Task: estimate the LDA result for Pd2Si (P-62m) (-1% biaxial strain in the (0001) plane).
Answer: strain normal to the (0001) plane 1.703 %

Task: estimate the PBE+D3(BJ) result for BrNbP (P-6m2, no. 187) (under biaxial strain of -0.5% in the (0001) plane).
Answer: strain normal to the (0001) plane 0.266 %

Task: estimate the PBEsol result for ilmenite-type manganese metagermanate (under biaxial strain of +2.4% in the (0001) plane).
Answer: strain normal to the (0001) plane -2.140 %

Q: What does PBEsol give for BaCaO12Sb4 (P-31m, no. 162) (under biaxial strain of +0.8% in the (0001) plane)?
A: The strain normal to the (0001) plane is -0.805 %.

Q: What does r2SCAN+D3(BJ) give for HfS3Se7Ti4 (P3m1, no. 156) (under biaxial strain of -2.4% in the (0001) plane)?
A: The strain normal to the (0001) plane is 1.280 %.

Task: estimate the PBE result for CdMgO6Sn2 (R3, no. 146) (under biaxial strain of +1% in the (0001) plane).
Answer: strain normal to the (0001) plane -0.814 %

Task: estimate the rev-vdW-DF2 result for HSi3 (P-3m1, no. 164) (under biaxial strain of -2% in the (0001) plane).
Answer: strain normal to the (0001) plane 1.327 %

Q: What does PBE+D3(BJ) give for In3GaSe4 (P3m1) (-2% biaxial strain in the (0001) plane)?
A: The strain normal to the (0001) plane is 1.175 %.